Simulation summary

Q: What does r2SCAN give for an O atom (bonded to 2 In and 1 Ga; 3.82 Å from the defect) at an O vacancy holding one H (charge +1; as H on metal; the missing O was bonded to 2 In and 2 Zn; nearest metals Zn at 2.0 Å, Zn at 2.0 Å, In at 2.1 Å, Zn at 3.2 Å and Ga at 3.3 Å) in amorphous InGaZnO4 quenched at 270 K/ps (remark: such values missed their lab check; a learned potential made the glass; includes a lasting rearrangement of the glass)?
A: The ¹⁷O quadrupole coupling constant (C_Q) is 5.21 MHz and the η_Q is 0.52.